{"compound": "KNa2YI6", "space_group": "R3", "system": "neutral H interstitial, 30-atom cell", "method": "r²SCAN", "calculated widest gap near the Fermi level [eV]": 1.457, "calculated gap between filled and empty levels [eV]": 1.457}
{"compound": "ordered In0.25Al0.75P", "space_group": "Pm, #6", "system": "B_Al defect (site 2 of 3), 1 of 12 replaced", "method": "rev-vdW-DF2", "calculated widest gap near the Fermi level [eV]": 1.421, "calculated gap between filled and empty levels [eV]": 1.421}